compound & method & reacting Ta-C bond length in reactant 1 [Å] & BO_Mayer(Ta–C) of the reacting bond in reactant 1 & Hirshfeld charge q_Ta in reactant 1 [e] & r(H-Cl) for the reacting bond of reactant 2 [Å] & Mayer bond order of the reacting H-Cl bond in the second reactant \\
\hline
the gas-phase protolysis Ta(CH3)Cl4 + HCl → TaCl5 + CH4 & ωB97X-D3(BJ) & 2.13 & 1.11 & 0.63 & 1.28 & 0.99 \\